reaction Co(iPr-amd)2(g) + 9 H2(g) → Co(s) + 4 HCN(g) + 12 CH4(g), iPr-amd: N,N'-diisopropylacetamidinate
functional: rev-vdW-DF2
remark: this method missed its lab check, putting depositions too far uphill
electronic reaction energy: -2.42 eV
reaction free energy with each gas at 1 bar (200 °C): -7.17 eV
reaction free energy with each gas at 1 bar (300 °C): -8.25 eV
reaction free energy with each gas at 1 bar (400 °C): -9.28 eV

Ru(0001), with a quarter layer of O in hcp hollows (2×2), Cl atom (bonded to 3 Ru of the surface) of the adsorbed product of the step HfCl4 → HfCl3* + Cl*, coverage 0.99 per nm²
functional: RPBE ΔSCF on r2SCAN+rVV10 geometries
remark: not checked against measurements; the product may have lower forms
core-level Cl 2p3/2 binding-energy shift (relative to Cl bonded to Hf in gaseous HfCl4, after adding the adsorbate-free surface's work function): -2.44 eV